Simulation summary

amorphous In-Zn-O with In:Zn = 1:5, Zn atom (bonded to 4 O and 1 H; to 4 O without the defect; 1.81 Å from the defect) at interstitial H (charge -1; as H on metal; nearest metals Zn at 1.6 Å, Zn at 1.8 Å, Zn at 2.2 Å, Zn at 3.3 Å and Zn at 3.3 Å)
functional: r2SCAN
remark: not checked against measurements; a learned potential made the glass; usually not the lowest form at this charge; includes a lasting rearrangement of the glass; without the cell's charged background, about 0.2 eV higher per unit of positive charge; with the core hole its sign may differ
initial-state Zn 1s binding energy relative to the average for zinc in the defect-free film: 0.48 eV
initial-state Zn 1s core-level shift (CLS) from the same atom's binding energy in the pristine structure: -0.03 eV

amorphous Ga-Zn-O with Ga:Zn = 1:1, Zn atom (bonded to 5 O; 3.74 Å from the defect) at an O vacancy holding two H (charge 0; as two H on metals; the missing O was bonded to 2 Ga and 1 Zn; nearest metals Ga at 1.7 Å, Ga at 2.0 Å, Zn at 2.4 Å, Zn at 3.0 Å and Zn at 3.3 Å)
functional: r2SCAN
remark: not checked against measurements; a learned potential made the glass; with the core hole its sign may differ
initial-state Zn 1s binding energy relative to the average for zinc in the defect-free film: -0.57 eV
initial-state Zn 1s core-level shift (CLS) from the same atom's binding energy in the pristine structure: -0.04 eV

amorphous Ga-Zn oxide (Ga:Zn = 1:2), Zn atom (bonded to 4 O; 3.71 Å from the defect) at an O vacancy holding one H (charge -1; as H on metal; the missing O was bonded to 1 Ga and 3 Zn; nearest metals Zn at 1.7 Å, Ga at 1.9 Å, Zn at 1.9 Å, Zn at 2.0 Å and Zn at 3.5 Å)
functional: r2SCAN
remark: not checked against measurements; a learned potential made the glass; it may ionize in a larger cell; metals trap two of the electrons, and in HSE06 such forms are almost never as stable as charge +1; without the cell's charged background, about 0.2 eV higher per unit of positive charge; with the core hole its sign may differ
initial-state Zn 1s binding energy relative to the average for zinc in the defect-free film: -0.16 eV
initial-state Zn 1s core-level shift (CLS) from the same atom's binding energy in the pristine structure: 0.00 eV

amorphous In-Zn oxide (In:Zn = 1:3), Zn atom (bonded to 3 O; to 4 O without the defect; 2.30 Å from the defect) at an O vacancy (charge +2; the missing O was bonded to 1 In and 4 Zn; nearest metals Zn at 2.0 Å, Zn at 2.1 Å, Zn at 2.3 Å, In at 2.4 Å and Zn at 3.0 Å)
functional: r2SCAN
remark: not checked against measurements; a learned potential made the glass; includes a lasting rearrangement of the glass; without the cell's charged background, about 0.2 eV higher per unit of positive charge; with the core hole its sign may differ
initial-state Zn 1s binding energy relative to the average for zinc in the defect-free film: 0.65 eV
initial-state Zn 1s core-level shift (CLS) from the same atom's binding energy in the pristine structure: 0.56 eV